Simulation summary

MACE-MPA-0 (machine-learned potential) predicts that CoNiSi4 (space group P4/mmm) (-0.75% [100] uniaxial strain) has a strain energy per atom of 0.436 meV/atom and a longitudinal stress in uniaxial tension (+) or compression (−) of -1.406 GPa.

PBEsol predicts that Ca2ZnO3 (space group Immm) (+1.2% (001) biaxial strain) has a strain energy per atom of 2.857 meV/atom and an average in-plane normal stress (+ tensile, − compressive) of 3.038 GPa.

PBEsol gives Sr2HfTiO6 (space group Pmm2) (+3% (100) biaxial strain) a strain energy per atom of 18.74 meV/atom and an average in-plane normal stress (+ tensile, − compressive) of 7.233 GPa.

rigid-ion Morse (force field) gives Sn2GeSiO8 (space group Cmm2) (-1.2% (010) biaxial strain) a strain energy per atom of 5.317 meV/atom and an average in-plane normal stress (+ tensile, − compressive) of -7.031 GPa.

r²SCAN+D3(BJ)-ATM predicts that Al4Se3S (space group P3m1) (+1% [11-20] uniaxial strain) has a strain energy per atom of 0.705 meV/atom and a longitudinal stress in uniaxial tension (+) or compression (−) of 0.924 GPa.

CHGNet 0.3.0 (machine-learned potential) predicts that HfNbV2O8 (space group P2/m) (+4.5% biaxial strain in the (001) plane) has a strain energy per atom of 28.32 meV/atom and an average in-plane normal stress (+ tensile, − compressive) of 9.082 GPa.

rigid-ion Morse (force field) predicts that θ-Al2O3 (space group C2/m) (-1% biaxial strain in the (001) plane) has a strain energy per atom of 1.709 meV/atom and an average in-plane normal stress (+ tensile, − compressive) of -2.989 GPa.

GFN1-xTB (tight binding) gives a nanosheet of TaNbMo2Se8 (uniaxial strain of +0.75% in the sheet plane, transverse to the shortest primitive vector) a strain energy per atom of 0.394 meV/atom and a uniaxial membrane stress (negative in compression) of 0.508 N/m.

r²SCAN+D3(BJ) gives YRh3C (space group Pm-3m) (+3% [111] uniaxial strain) a strain energy per atom of 8.784 meV/atom and a longitudinal stress in uniaxial tension (+) or compression (−) of 6.661 GPa.

PET-OMat-S (machine-learned potential) predicts that Si2GeSn (space group P3m1) (+3% [11-20] uniaxial strain) has a strain energy per atom of 6.006 meV/atom and a longitudinal stress in uniaxial tension (+) or compression (−) of 2.614 GPa.

PBE gives Ga5P4As (space group R3m) (+1.5% shear strain between [0001] and [1-100]) a strain energy per atom of 0.646 meV/atom and a shearing stress of 0.644 GPa.

PET-OMat-S (machine-learned potential) predicts that ScAlO3 (scandium orthoaluminate) (space group R32) (-1.2% [0001] uniaxial strain) has a strain energy per atom of 0.997 meV/atom and a longitudinal stress in uniaxial tension (+) or compression (−) of -2.447 GPa.

SevenNet-0 (machine-learned potential) predicts that tetrataenite (NiFe) (+1.5% strain along [100], no Poisson relaxation) has a strain energy per atom of 1.878 meV/atom and a longitudinal stress in uniaxial tension (+) or compression (−) of 3.477 GPa.

PET-OMAD-S (machine-learned potential) predicts that Ag3Pt (space group Pm-3m) (+2.25% biaxial strain in the (001) plane, other dimensions held) has a strain energy per atom of 13.74 meV/atom and an average in-plane normal stress (+ tensile, − compressive) of 5.879 GPa.

PET-OMat-S (machine-learned potential) gives ZrTiO4 (zirconium titanate) (space group P2/c) (-2.4% (001) biaxial strain) a strain energy per atom of 11.72 meV/atom and an average in-plane normal stress (+ tensile, − compressive) of -5.990 GPa.

MEAM (force field) predicts that PtCu4 (space group R-3m) (+1.5% (0001) biaxial strain) has a strain energy per atom of 4.639 meV/atom and an average in-plane normal stress (+ tensile, − compressive) of 3.743 GPa.

SevenNet-l3i5 (machine-learned potential) predicts that B1 scandium mononitride (-2.4% strain along [110], no Poisson relaxation) has a strain energy per atom of 8.444 meV/atom and a longitudinal stress in uniaxial tension (+) or compression (−) of -10.10 GPa.

rigid-ion Morse (force field) gives Sr3Ti2SnO9 (space group P4/mmm) (-1.6% [001] uniaxial strain) a strain energy per atom of 2.163 meV/atom and a longitudinal stress in uniaxial tension (+) or compression (−) of -3.526 GPa.

PBE predicts that SnGeSi6 (space group P-42m) (+2.25% uniaxial strain along [110], other dimensions held) has a strain energy per atom of 5.140 meV/atom and a longitudinal stress in uniaxial tension (+) or compression (−) of 3.242 GPa.

PBEsol+D3 gives Al2TeSe (space group P-6m2) (+1.5% shear strain between [11-20] and [0001]) (remark: doubtful: it includes the strain energy of another functional's geometry) a strain energy per atom of 0.195 meV/atom.

rigid-ion Morse (force field) predicts that BaSrZr2O6 (space group Amm2) (-3% (100) biaxial strain) (remark: doubtful) has a strain energy per atom of 40.46 meV/atom and an average in-plane normal stress (+ tensile, − compressive) of -16.07 GPa.

MACE-MPA-0 (machine-learned potential) gives wurtzite BP (space group P63mc) (+3% uniaxial strain along [11-20], other dimensions held) a strain energy per atom of 9.357 meV/atom and a longitudinal stress in uniaxial tension (+) or compression (−) of 8.247 GPa.

PET-OMat-S (machine-learned potential) gives HfZr3O8 (space group Amm2) (-1.5% (010) biaxial strain) a strain energy per atom of 4.505 meV/atom and an average in-plane normal stress (+ tensile, − compressive) of -4.306 GPa.

EAM (force field) predicts that FePtNi2 (space group R-3m) (+0.5% [0001] uniaxial strain) has a strain energy per atom of 0.199 meV/atom and a longitudinal stress in uniaxial tension (+) or compression (−) of 1.054 GPa.

MACE-MPA-0+D3(BJ) (machine-learned potential) predicts that ZrTiS2Se2 (space group P3m1) (-1.5% (0001) biaxial strain) has a strain energy per atom of 4.762 meV/atom and an average in-plane normal stress (+ tensile, − compressive) of -2.415 GPa.

r²SCAN predicts that Sc2TaNbO8 (space group P2) ([010], [100] shear strain component = +6.75%) has a strain energy per atom of 12.31 meV/atom and a shearing stress of 4.987 GPa.

PET-MAD-S 1.6 (machine-learned potential) gives NbW2Mo3 (space group C2/m) ((010)-plane biaxial strain: +1.6%, cell clamped out of plane) a strain energy per atom of 11.14 meV/atom and an average in-plane normal stress (+ tensile, − compressive) of 6.704 GPa.

r²SCAN+D4 predicts that Cd2SSe (space group P4/mmm) (-0.8% [001] uniaxial strain) has a strain energy per atom of 0.481 meV/atom and a longitudinal stress in uniaxial tension (+) or compression (−) of -0.915 GPa.

PET-MAD-S 1.6 (machine-learned potential) gives Si4Ge3Sn (space group Cm) (+0.8% uniaxial strain along [010]) a strain energy per atom of 0.515 meV/atom and a longitudinal stress in uniaxial tension (+) or compression (−) of 0.895 GPa.

MACE-MPA-0 (machine-learned potential) gives CsRb3Se6 (space group Cm) (-4.5% (001) biaxial strain) (remark: doubtful: it relaxed to a cell whose proportions differ from the given one's by over 8%) a strain energy per atom of 8.832 meV/atom and an average in-plane normal stress (+ tensile, − compressive) of -0.784 GPa.

SevenNet-l3i5 (machine-learned potential) predicts that Pd2NiPtGe4 (space group Pm) (-1.5% biaxial strain in the (100) plane) has a strain energy per atom of 2.324 meV/atom and an average in-plane normal stress (+ tensile, − compressive) of -1.533 GPa.

LDA predicts that GaAlSb2 (space group R3m) (-0.75% uniaxial strain along [0001]) has a strain energy per atom of 0.496 meV/atom and a longitudinal stress in uniaxial tension (+) or compression (−) of -0.756 GPa.